PBEsol ΔSCF on r²SCAN+rVV10 geometries run on α-cristobalite SiO2 (101) with silanol number α_OH = 4.9 nm⁻² (single silanols), C atom (in a molecule with no bond to the surface; bonded to 3 H and C; one of 2 alike) of intact adsorbed SiH3(NEt2), coverage 0.61 per nm² (remark: not checked against measurements) finished: core-level C 1s binding-energy shift (relative to C bonded to 3 H and C in gaseous SiH3(NEt2)) = -0.15 eV
HSE06 ΔSCF on r²SCAN+rVV10 geometries run on hydroxylated monoclinic HfO2(-111), with 2.3 terminal OH and 2.3 bridging OH per nm², C atom (in C5H13O2Si; bonded to 3 H and O; one of 2 alike) of the adsorbed product of the step O-H* + Si(nPr)(OMe)3 → O-Si(nPr)(OMe)2* + MeOH, coverage 0.76 per nm² (remark: not checked against measurements; the product may have lower forms) finished: core-level C 1s binding-energy shift (relative to C bonded to 3 H and O in gaseous Si(nPr)(OMe)3, a mean over 3 such atoms) = -0.85 eV